Crystal & Space group & Case & Method & Remark & Result \\
\hline
CuMg5Sn11TaO30 & Cm & - & HSE06 & - & formation energy -1.91 eV/atom \\
GaRhNi8 & Cmmm, no. 65 & - & PBEsol & - & volume 11.0 Å³/atom \\
In3Zn3As4Te2(101) surface & P-4m2, no. 115 & - & r2SCAN+rVV10 & - & surface energy 0.65 J/m2 \\
BeSiB2 & I41/amd & - & r²SCAN & - & formation energy 0.14 eV/atom \\
Ti2Rb2O5 & C2/m, no. 12 & - & r²SCAN & - & net magnetic moment 0.00 μB/atom \\
Ba2Mg17 & R-3m & - & r²SCAN & - & net magnetic moment 0.00 μB/atom \\
Ti14W4B4C17 & R-3m & (0001) surface & PBEsol & - & work function 6.46 eV \\
Re2AgLiO8 & I-4, no. 82 & - & r²SCAN & - & electronic permittivity by r2SCAN 3.81 \\
In2Ta2C & P63/mmc, no. 194 & - & r²SCAN & - & formation energy -0.38 eV/atom \\
AlP & Pbca & (001) surface, against: water & r2SCAN+rVV10 & about 0.3 eV less on a face of like energy & semilocal ionisation energy 6.09 eV; semilocal electron affinity 3.77 eV \\
In7AuY8O24 & P-1, no. 2 & - & r2SCANh & - & net magnetic moment 0.00 μB/atom \\
AsSeS & C2, no. 5 & - & r2SCAN+D4 & - & shear modulus 7 GPa; Young's modulus 19 GPa \\